one Cd atom on free-standing monolayer 1H-WSe2 with O in place of one Se of the upper face, at the transition state for passing through / r2SCAN+rVV10 / deformation energy of the sheet: 6.17 eV
polar orthorhombic (Pca21) Hf$_{0.75}$Zr$_{0.25}$O$_2$ with Ge on 6.25% of the cation sites, zero external stress, one special quasi-random Hf$_{23}$Zr$_7$Ge$_2$O$_{64}$ cell, domain-wall-free switching with interchange of the spacer and polar layers / DFT-LDA (remark: the same calculation in r2SCAN+rVV10 missed its lab check; another path to the same state is lower; real films switch at far lower fields) / intrinsic coercive field from the path's steepest slope (forward): 15.8 MV/cm / intrinsic coercive field from the path's steepest slope (backward): 16.0 MV/cm
nitrided SiO2 on 4H-SiC(11-20), O atom (bonded to 2 Si at 1.60 to 1.62 Å with an angle of 123°; 5.4 Å from the defect's centre; 3.3 Å into the amorphous SiO2 from the other interface) at interstitial H (charge -1; 3.5 Å into the amorphous SiO2 from the interface) in a stack / HSE06 hybrid DFT (remark: one small model of the interface) / intrinsic-atomic-orbital (IAO) charge of O (ground state): -0.93 e
abstraction RhH(CO)$_4$(g) + Cl(g) → Rh(CO)$_4$(g) + HCl(g) / transition-state theory with Eckart tunneling on ωB97M-V//ωB97X-D3(BJ) (remark: not checked against measurements; in ωB97M-V at 300 °C it's limited by collisions, so only an upper bound; overstated, as the saddle lies below the reactants) / log10 of the rate constant in cm³ molecule⁻¹ s⁻¹ (100 °C, high-pressure limit): -9.4 / log10 of the rate constant in cm³ molecule⁻¹ s⁻¹ (200 °C, high-pressure limit): -9.3 / log10 of the rate constant in cm³ molecule⁻¹ s⁻¹ (300 °C, high-pressure limit): -9.3 / log10 of the rate constant in cm³ molecule⁻¹ s⁻¹ (400 °C, high-pressure limit): -9.3
hexagonal BN, B-on-N antisite adjacent to an Al-on-B substitution, at the measured lattice, charge +3, spin 1/2, about Cs symmetry, nucleus: B with 2 N at 1.40 to 1.43 Å, 3.01 Å from the atom with the most spin, mean of 2 alike / DD-PBE0 on HSE06 geometries / isotropic ¹¹B hyperfine coupling a: -4.62 MHz / axial ¹¹B hyperfine coupling b (A∥ = a + 2b): 2.30 MHz / quadrupole coupling eQVzz/h of ¹¹B: -3.60 MHz / net spin on the atom (in its Voronoi cell): 0.042 electrons
m-ZrO$_2$, Cl-on-O substitution adjacent to a C-on-O substitution, most stable configuration of each charge state / HSE06 hybrid DFT (remark: not checked against measurements) / lowest principal value of the elastic dipole (positive if it expands the crystal) (charge +3, Fermi level at the valence band top): -0.7 eV / middle principal value of the elastic dipole (positive if it expands the crystal) (charge +3, Fermi level at the valence band top): 15.6 eV / highest principal value of the elastic dipole (positive if it expands the crystal) (charge +3, Fermi level at the valence band top): 21.0 eV
Ti-terminated TiN(111) slab, bare, etch step SF6(g) → 6 F (each on 3 Ti) + S (on 3 Ti) (SF6 breaking its S-F bond), 0.93 nm² surface cell / rev-vdW-DF2//r2SCAN+rVV10 (remark: not checked against measurements; r2SCAN+rVV10's magnetism here may be an artefact) / reaction energy (from the separated reactants to the product): -24.07 eV
the gas-phase protolysis Ta(CH3)3ClI + HI → Ta(CH3)3I2 + HCl / ωB97M-V//ωB97X-D3(BJ) (remark: this method missed its lab check on transition metals' reaction enthalpies) / reaction enthalpy at 298 K: 24.7 kJ/mol / Gibbs energy of reaction at 100 °C and 1 bar: 29.2 kJ/mol / Gibbs energy of reaction at 200 °C and 1 bar: 30.4 kJ/mol / Gibbs energy of reaction at 300 °C and 1 bar: 31.7 kJ/mol / Gibbs energy of reaction at 400 °C and 1 bar: 32.9 kJ/mol
zinc-blende GaAs [F-43m], Be on Ga's site next to O on As's site, charge 0, C3v symmetry, atom: the defect's Be, with 3 As as neighbours / r2SCAN meta-GGA / single-atom (Einstein) wavenumber (stiffest axis, with all other atoms held): 542 cm-1 / single-atom (Einstein) wavenumber (middle axis, with all other atoms held): 542 cm-1 / single-atom (Einstein) wavenumber (softest axis, with all other atoms held): 294 cm-1
tetragonal TiSrO$_3$ [I4/mcm], Ag-on-Ti substitution, N↑ − N↓ equivalent to 1 μB at q = -2 and 0 μB at q = -3 / HISS (remark: depends on the cell's size; may include a distortion of the host itself; such values missed their lab check) / relaxation energy (charge -2, from the geometry of charge -3): 1.18 eV / Huang Rhys factor (charge -2, from the geometry of charge -3): 44 / effective phonon energy (charge -2, along the -2/-3 configuration coordinate): 21 meV / relaxation energy (charge -3, from the geometry of charge -2): 1.13 eV / Huang Rhys factor (charge -3, from the geometry of charge -2): 43 / effective phonon energy (charge -3, along the -2/-3 configuration coordinate): 21 meV
Ge-Si bond oxidation by H$_2$O$_2$ + HF in water (SiGe, cluster model GeH$_2$(OH)-SiH$_3$), extra explicit H2O: 3, etchant: 1 M and preassociated, oxidation: multistep / LC-ωPBE-D3(BJ)/SMD//B3LYP-D4 (remark: this method missed its lab check; ωB97M-V's barriers for Ge and SiGe are far above those from measured etch rates) / Gibbs energy barrier at 25 °C (largest rise from the reactants or any minimum reached first): 119.1 kJ/mol / log10 of the Eyring rate per bond in s⁻¹ (25 °C, 1 mol/L of preassociated etchant): -8.1
pristine (0001) facet of β-phase Si$_3$N$_4$, F atom (in F3Si; bonded to Si; one of 2 alike) of reacted SiF4 (split into F3Si (on N and Si) and F (on Si)), θ = 0.67 nm⁻² / HSE06 ΔSCF on r2SCAN+rVV10 geometries (remark: not checked against measurements; the surface is metastable, as it has a lower form; other products may be lower) / core-level F 1s binding-energy shift (relative to F bonded to Si in gaseous SiF4): -1.41 eV
iridium (111) surface, bare before adsorption, with 11.8 × 10¹⁴ H atoms/cm² adsorbed, reaction H(g) → H(surface), 0.76 nm² surface cell / RPBE//r2SCAN+rVV10 (remark: r2SCAN+rVV10 missed its lab check) / mean reaction energy (from zero up to this coverage): -2.60 eV
isolated W adatom on Mo(110) with 25% Zn in the top layer / transition-state theory on RPBE with r2SCAN+rVV10's prefactor (remark: not checked against measurements; the added element's arrangement is assumed) / rate per path of hopping in the easiest direction (25 °C): 3.3e-17 s⁻¹ / rate per path of hopping in the easiest direction (100 °C): 2e-11 s⁻¹ / rate per path of hopping in the easiest direction (250 °C): 7.8e-05 s⁻¹ / rate per path of hopping in the easiest direction (400 °C): 0.35 s⁻¹
clean m-HfO$_2$($\bar{1}$11), Si atom (bonded to 3 H and N; one of 2 alike) of intact adsorbed trisilylamine, θ = 0.76 nm⁻² / r2SCAN ΔSCF on r2SCAN+rVV10 geometries (remark: not checked against measurements; at best metastable, as a reacted form is lower) / core-level Si 2p3/2 binding-energy shift (relative to Si bonded to 3 H and N in gaseous SiH3(NSi2H6)): -0.69 eV / initial-state part of the Si 2p3/2 shift (relative to Si bonded to 3 H and N in gaseous SiH3(NSi2H6)): 0.69 eV / final-state (screening) part of the Si 2p3/2 shift (relative to Si bonded to 3 H and N in gaseous SiH3(NSi2H6)): -1.38 eV
beta-Ga$_2$O$_3$, Zr-on-Ga substitution adjacent to a Fe-on-Ga substitution, most stable configuration of each charge state / HSE06 hybrid DFT (remark: the supercell may bias an open shell's anisotropy; not checked against measurements) / lowest principal value of the elastic dipole (positive if it expands the crystal) (charge +1, Fermi level at the valence band top): 10.1 eV / middle principal value of the elastic dipole (positive if it expands the crystal) (charge +1, Fermi level at the valence band top): 11.7 eV / highest principal value of the elastic dipole (positive if it expands the crystal) (charge +1, Fermi level at the valence band top): 12.7 eV
amorphous In-Ga-Zn oxide (In:Ga:Zn = 1:1:2), Zn atom (neighbours O at 2.03, 2.03, 2.05 and 2.15 Å; H at 1.76 Å; nearest metal Zn at 2.75 Å; 1.76 Å from the defect) at interstitial H (charge -1; as H on metal; nearest metals Zn at 1.8 Å, Zn at 1.8 Å, Zn at 2.5 Å, Zn at 2.7 Å and In at 3.0 Å) / LAK ΔSCF on r2SCAN geometries (remark: not checked against measurements; a learned potential made the glass; usually not the lowest form at this charge; without the cell's charged background, about 0.2 eV higher per unit of positive charge) / core-level Zn 2p binding-energy shift (relative to its element's mean in the defect-free film): -0.28 eV
Ta$_2$N [P$\bar{3}$1m], He bound to the N vacancy, lowest-energy N site, He coordinated to 3 Ta / r2SCAN meta-GGA (remark: not checked against measurements) / binding energy of interstitial He to the vacancy (positive if they attract, without zero-point energy): 1.16 eV / binding energy of interstitial He to the vacancy (positive if they attract, with zero-point energy): 1.15 eV
monoclinic ZrO$_2$(010) sandwiched between TiN(001) electrodes, Ti atom (bonded to 5 N at 2.08 to 2.14 Å and 1 O at 2.09 Å; bonded to the added O; 2.1 Å into the electrode from the electrode's outer plane) at O on N's site (in the electrode's outer plane) in a stack / r2SCAN meta-GGA (remark: one small model of the interface; the stack has a lower, rebuilt form; the stack's own moments are left out) / Bader charge of Ti (ground state): 1.85 e
CH$_2$C_ad → CHC_ad + H_ad on the (010) facet of ScSi terminated by both Sc and Si (axis lengths c < a < b) / optB88-vdW//rev-vdW-DF2 (remark: the same calculation in rev-vdW-DF2 missed its lab check) / activation barrier from the adsorbed reactant: 0.89 eV
gaseous Cu(acac)(NMe3), name: (acetylacetonato)(trimethylamine)copper / binary-encounter-Bethe (BEB) theory on G0W0 levels//ωB97X-D3(BJ) (remark: not checked against measurements) / peak total electron-impact ionization cross section: 32.5 Å² / electron energy at the peak of the ionization cross section: 83 eV
amorphous In-Ga-Zn oxide (In:Ga:Zn = 2:3:1), O atom (bonded to 2 In and 2 Ga at 1.89 to 2.40 Å), defect-free, quenched sample 6 / LAK on r2SCAN geometries (remark: such values missed their lab check; a learned potential made the glass) / quadrupole coupling C_Q of ¹⁷O: 3.98 MHz
α-cristobalite SiO$_2$(101) surface with 4.9 single silanol groups per nm², O atom (in C6H18N3O3Zr; bonded to H and O; donating an H bond to O) of the adsorbed product of the step O-Zr(NMe2)3* + O3 → O-Zr(NMe2)2(NMeCH2-OOOH)* (earlier: Zr(NMe2)4 binds at O-H and loses NMe2 as HNMe2), θ = 0.61 nm⁻² / PBEsol ΔSCF on r2SCAN+rVV10 geometries (remark: not checked against measurements; the product may have lower forms; less sure, as electrons probably drifted into a level that the hole pulls down) / core-level O 1s binding-energy shift (relative to O bonded to O in gaseous O3): -2.55 eV
amorphous CaMgSi2O6, reaction Si-O + NH3 → Si-NH2 + H-O of one molecule with one Si-O bond, at one 1.7 Å bond picked for a low transition state, with the attacked Si bonded to 5 O, and the leaving O to 2 Si at an angle of 126° to the bond / r2SCAN+rVV10 (remark: a learned potential made the glass) / computed gap of the cell at Γ (before the molecule comes): 4.63 eV / computed gap of the cell at Γ (with the molecule beside it, before it reacts): 4.70 eV / computed gap of the cell at Γ (at the transition state): 4.50 eV / computed gap of the cell at Γ (in the product): 4.76 eV